Simulation summary

## Mg-substituted wurtzite ZnO (25% of all cation sites) with neighboring c-plane cation layers filled one by one, Zn₃₆Mg₁₂O₄₈ periodic cell, no epitaxial constraint, relaxed lattice, free of domain walls
DFT-r2SCAN results
remark: the same calculation in r2SCAN+rVV10 missed its lab check
piezoelectric constant d33: 13.2 pm/V
piezoelectric constant d31: -6.1 pm/V
piezoelectric constant d15: -11.3 pm/V
piezoelectric constant d33,f of a clamped film (along c): 6.78 pm/V

## bare Ru(0001) slab, NH3 adsorbed on a full inhibitor layer of (dimethylamino)trimethylsilane (bound by SiMe3(NMe2) → SiC5H14N* + ½ H2; 1.9 per nm²), surface cell area 1.57 nm²
optB88-vdW//r2SCAN+rVV10 results
remark: r2SCAN+rVV10 missed its lab check on layers' densities and losses
molecular adsorption energy (negative if bound): -0.72 eV

## TiN(111) with θ(O) = 1 at the next N sites and θ(H) = 1/3 on top of the O, reaction [C5H13O2Si]* + Ru(tmm)(CO)3 → [C5H13O2Si]Ru(tmm)(CO)2* + CO (Ru(tmm)(CO)3 = tricarbonyl(trimethylenemethane)ruthenium) at a full inhibitor layer of trimethoxy(propyl)silane (bound by Si(nPr)(OMe)3 + H* → SiC5H13O2* + CH4O; 1.8 per nm²), surface cell area 1.62 nm²
rev-vdW-DF2//r2SCAN+rVV10 results
remark: not checked against measurements
transition-state energy (relative to the separated reactants): 1.59 eV
activation barrier (from the adsorbed state): 2.09 eV
reaction energy (from the separated reactants to the adsorbed products): 1.27 eV
reaction energy (from the separated reactants to the separated products): 1.41 eV

## gas-phase dissociative ionization e⁻ + BMe2I → BMeI⁺ + CH3 + 2 e⁻
CCSD(T)//ωB97X-D3(BJ) results
remark: not checked against measurements
thermochemical threshold energy at 0 K: 10.91 eV

## Si–N bond cleavage by H2O, aided by H₂PO₄⁻(aq), in the Si(NHSiH₃)₂F-NHSiH₃ cluster model of silicon nitride, with 3 extra explicit water molecules and 1 M etchant, via an associative route
LC-ωPBE-D3(BJ)/SMD//B3LYP-D4 results
remark: this method missed its lab check; ωB97M-V's Si-N barriers are far below those from measured etch rates
Gibbs energy barrier at 25 °C (largest rise from the reactants or any minimum reached first): 43.1 kJ/mol
log10 of the Eyring rate per bond in s⁻¹ (25 °C, 1 mol/L of etchant): 5.2

## GaMe3 adsorbed on Si0.5Ge0.5(100)-(2×1), with one H on each dimer atom, coverage 0.82 per nm², reacted: split into GaC2H6 (on Ge) and CH3 (on Si), 1 Ga-C bond opened
ωB97M-V//r2SCAN+rVV10 results
remark: not checked against measurements; one random arrangement of the alloy; other products may be lower
reactive adsorption energy from the gas (negative if exothermic): -0.89 eV

## chlorine substituting for oxygen in amorphous InGaZnO₄ generated with a cooling rate of 3 K/ps, original O coordination: 1 Ga at 1.88 Å, 2 Zn at 2.02 and 2.10 Å, 1 In at 2.29 Å, electron chemical potential at the CBM, referred to half a molecule each of Cl₂ and O₂
HSE06 (relaxed in HSE06) results
remark: a learned potential made the glass; not checked against measurements; one site in one model; includes a lasting rearrangement of the glass
formation energy (charge +1): 1.70 eV
formation energy (charge -1): 3.56 eV

## amorphous In-Ga-Zn oxide (In:Ga:Zn = 1:1:2), In atom (bonded to 4 O; to 5 O without the defect; 2.37 Å from the defect) at an O vacancy (charge +2; the missing O was bonded to 2 In and 2 Zn; nearest metals Zn at 2.0 Å, In at 2.4 Å, In at 2.4 Å, Zn at 3.0 Å and Ga at 3.4 Å)
DFT-r2SCAN results
remark: such values missed their lab check, which had only other elements; a learned potential made the glass; includes a lasting rearrangement of the glass
quadrupole coupling C_Q of ¹¹⁵In: 542 MHz
field-gradient asymmetry η: 0.40

## low-cristobalite SiO₂(101) (NH₂ coverage: 4.9 nm⁻²), band of the Si-N stretch of NH2 bonded to Si (mixed with the motion of the slab's own bonds; rock of NH2 bonded to Si; 2 modes per cell) at the reacting site before the step N-H* + HfCl4 → N-HfCl3* + HCl, 1.6 nm² surface cell
HSE06-D3(BJ) results
remark: such values missed their lab check in r2SCAN+rVV10; one of several forms of this termination
harmonic wavenumber (intensity-weighted mean): 902 cm-1

## Al(CH₃)₃Br_ads + MoO₂Br_ads → Al(CH₃)₂Br_ads + MoO₂(CH₃)Br_ads over Mo(321)
r2SCAN+rVV10//rev-vdW-DF2 results
remark: the same calculation in rev-vdW-DF2 missed its lab check; the program warned about an electronic state; close to its periodic image, so may depend on the cell's size; the path may rise further; only an estimate, as no saddle converged; further bonds break past the saddle
activation barrier from the separately adsorbed reactants: 0.40 eV

## Pd_S in free-standing monolayer 1T-SnS₂
DFT-HSE06 results
remark: a hybrid suits the metal reservoir poorly; a lower bound, as the guest's own compounds aren't counted; not checked against measurements
formation energy when neutral (Sn-rich, with Pd from fcc Pd): 0.76 eV
formation energy when neutral (S-rich, with Pd from fcc Pd): 1.44 eV

## amorphous Al₂O₃ with 7.2 OH/nm², reaction O-H* + MoOCl4 → O-MoOCl3* + HCl at a full inhibitor layer of butylphosphonic acid (bound by BuPO3H2 + OH* → PC4H10O3* + H2O; 5.4 per nm²), at a gas pressure of 10 Pa, in a 1.11 nm² simulation cell
transition-state theory on r2SCAN+rVV10 results
remark: not checked against measurements; from a constrained structure, not a true saddle; one patch of a glass that a learned potential made; the final products' energy is unknown; the reference layer relaxed to a lower form; the slab has a lower form; with estimated vibrations
log10 of the net rate per site in s⁻¹, ignoring competing reactions (250 °C): -82.3
log10 of the net rate per site in s⁻¹, ignoring competing reactions (400 °C): -64.1
log10 of the net rate per site in s⁻¹, ignoring competing reactions (550 °C): -52.4

## rutile TiO₂ supercell (8 formula units) containing 1 oxygen vacancy and 2 Ga substituting for Ti, lowest-energy config. found, (110) film strained to match SnO₂, s.g. P1, ideal rutile axes a ≤ b
PBEsol on r2SCAN+rVV10 geometries results
remark: not checked against measurements; for one orientation of the dopants
mean Born effective charge of O along a: -2.53 e
mean Born effective charge of O along b: -2.60 e
mean Born effective charge of O along c: -2.84 e

## H₂S adsorbed on the W(110)(2×1)-O surface with O in threefold hollows at 1/2 ML, coverage 0.88 per nm², reacted: split into SH (on W) and H (on W), 1 S-H bond opened
RPBE results
remark: not checked against measurements; other products may be lower
reactive adsorption energy from the gas (negative if exothermic): -1.22 eV

## amorphous indium zinc oxide with an atomic In:Zn ratio of 2:1, 24 Zn atoms, undefected host, quenched structure no. 1
LAK on r2SCAN geometries results
remark: such values missed their lab check; a learned potential made the glass
mean size of the quadrupole coupling C_Q of ⁶⁷Zn (over all): 20.6 MHz
mean size of the quadrupole coupling C_Q of ⁶⁷Zn (over the 18 bonded to 4 O): 21.9 MHz
mean size of the quadrupole coupling C_Q of ⁶⁷Zn (over the 6 bonded to 5 O): 16.6 MHz

## Si(100)-(2×1), with one Cl on each dimer atom, etch step Cl(g) → Cl (on its neighbour Si), with the surface's Ge-Si (the named bond) parted (the first reaction of Cl• near the Ge-Si dimer bond of (*Si)2(*SiCl)GeCl; Ge in place of the reacting Si atom), 1.18 nm² cell
rev-vdW-DF2//r2SCAN+rVV10 results
remark: r2SCAN+rVV10 missed its lab check on barriers; another bond may react more easily; its electronic state is in doubt; semilocal DFT tends to lower or remove radicals' barriers; the etchant has already bound at the start; the path was followed in a higher electronic state; the saddle may be that of another motion; without the halogen atom's spin-orbit coupling
transition-state energy (relative to the separated reactants): -1.25 eV

## the reaction CH3N(CH3)CHCH(CH3)O* → CH3N(CH2)CHCH(CH3)O* + H* on Si-terminated NiSi2(111)
optB88-vdW//rev-vdW-DF2 results
remark: not checked against measurements
reaction energy (each species adsorbed separately): -0.24 eV

## amorphous In-Ga-Zn oxide (In:Ga:Zn = 1:1:4), Zn atom (neighbours O at 1.93, 1.95 and 1.95 Å; nearest metal Zn at 2.85 Å; 1.87 Å from the defect) at an O vacancy (charge +1; the missing O was bonded to 4 Zn; nearest metals Zn at 1.9 Å, Zn at 1.9 Å, Zn at 2.7 Å, Zn at 2.7 Å and Zn at 3.4 Å)
DFT-r2SCAN results
remark: not checked against measurements; a learned potential made the glass; it may ionize in a larger cell; the isotropic part lacks core polarization; this form is never the stable one in HSE06
isotropic ⁶⁷Zn hyperfine coupling: 109 MHz
principal ⁶⁷Zn hyperfine value (smallest in size): 99.0 MHz
principal ⁶⁷Zn hyperfine value (middle in size): 104 MHz
principal ⁶⁷Zn hyperfine value (largest in size): 124 MHz

## amorphous HfO₂ with 6.7 OH/nm², reaction [C2F3O2]* + Hf(NMe2)4 → NMe2* + [C2F3O2]Hf(NMe2)3* (Hf(NMe2)4 = tetrakis(dimethylamido)hafnium) at a full inhibitor layer of CF3COOH (bound by CF3COOH + OH* → C2O2F3* + H2O; 4.2 per nm²), less one molecule per cell,, at a gas pressure of 10 Pa, in a 1.19 nm² simulation cell
transition-state theory on rev-vdW-DF2//r2SCAN+rVV10 results
remark: not checked against measurements; from a constrained structure, not a true saddle; in the adsorbed product the ligand only bridges to the surface; one patch of a glass that a learned potential made; the constraint may raise the top; the product can fall back, so it assumes a further step that takes 1 s; with estimated vibrations
log10 of the net rate per site in s⁻¹, ignoring competing reactions (150 °C): -18.8
log10 of the net rate per site in s⁻¹, ignoring competing reactions (250 °C): -19.2
log10 of the net rate per site in s⁻¹, ignoring competing reactions (350 °C): -19.4

## hydroxylated wurtzite ZnO(0001) with 5.6×10¹⁴ cm⁻² bridging OH groups, reaction O-H* + SiH2Cl2 → O-SiH2Cl* + HCl (first ligand exchange), 1.08 nm² supercell
r2SCAN+rVV10 results
remark: other bonds change too; the polar slab has an unscreened field
length of the new Si-O bond in the product: 1.58 Å

## HfZrO4 [P-1], La on Zr's site, an ordered alloy
r2SCAN with HSE06 band edges + a polaron self-interaction correction results
remark: a charge may not be stable; such peaks were too low in GaN; this method missed its lab check on levels
emission peak if radiative (electron capture at charge 0): 3.15 eV

## transformation of HF plus Si(OH)(NH₂)₂(NHSiH₃) into SiH₃(NH₂) plus SiF(OH)(NH₂)₂ under aqueous conditions, undissociated solutes at 1 mol L⁻¹ in pure water, no explicit solvent molecules
ωB97M-V/SMD//B3LYP-D4 results
remark: checked against only a few measurements; the continuum hydrates HF too weakly
Gibbs energy of reaction at 25 °C: -82.7 kJ/mol
electronic energy of reaction: -74.8 kJ/mol

## HfF₄(100) slab with one more HfF₄ unit, ligand transfer F* + Al(CH3)3 → CH3* + AlF(CH3)2, which hands CH3 to the added Hf atom (originally bonded to 6 F), 1.52 nm² supercell
r2SCAN+rVV10 results
C-Hf distance at the transition state (a bond that the reaction forms): 2.19 Å
Al-F distance at the transition state (a bond that the reaction forms): 2.86 Å
Al-C distance at the transition state (a bond that the reaction breaks): 3.46 Å
F-Hf distance at the transition state (a bond that the reaction breaks): 2.48 Å
lower bound on the transition state's imaginary frequency: 36 cm-1

## amorphous indium gallium oxide with an atomic In:Ga ratio of 1:1, O atom (bonded to 2 In and 1 Ga at 1.85 to 2.16 Å), undefected host, quenched structure no. 3
r2SCAN with semicore states results
remark: such values missed their lab check; a learned potential made the glass
quadrupole coupling C_Q of ¹⁷O: 3.93 MHz